{"formula": "LuInTa2O8", "sg": "#3", "case": "(001) biaxial strain, ε = -1.5%", "xc": "r2SCAN meta-GGA", "hole eff. mass (directional harmonic avg.) [m₀]": 1.500, "strain energy per atom [meV atom⁻¹]": 5.086, "direction-averaged in-plane stress σip (positive for tension) [GPa]": -4.526}
{"formula": "ScZnAlO4", "sg": "R3m", "case": "-1.5% biaxial strain in the (0001) plane", "xc": "DFT-LDA", "remark": "doubtful", "hole eff. mass (directional harmonic avg.) [m₀]": 1.764}